Simulation summary

- B1 MgO, S-on-O substitution, charge +1, spin 1/2, about D2h symmetry, nucleus: Mg with 5 O at 1.94 to 2.14 Å and 1 S at 2.32 Å, 2.32 Å from the atom with the most spin, mean of 4 alike: HSE06 (remark: the isotropic part lacks core polarization) smallest-magnitude principal value of the ²⁵Mg hyperfine tensor 0.76 MHz, intermediate-magnitude principal value of the ²⁵Mg hyperfine tensor 2.52 MHz, largest-magnitude principal value of the ²⁵Mg hyperfine tensor 2.55 MHz
- θ-Al2O3 [C2/m], defect pair of a Mg-on-Al substitution and a Mg-on-Al substitution, charge +1, spin 3/2, on the Al site with 4 O at a mean 1.77 Å and the Al site with 6 O at a mean 1.93 Å, about C1 symmetry, nucleus: Mg with 6 O at 1.96 to 2.12 Å, part of the defect, 2.06 Å from the atom with the most spin: HSE06 (remark: the isotropic part lacks core polarization) smallest-magnitude principal value of the ²⁵Mg hyperfine tensor 0.53 MHz, intermediate-magnitude principal value of the ²⁵Mg hyperfine tensor 0.82 MHz, largest-magnitude principal value of the ²⁵Mg hyperfine tensor 0.88 MHz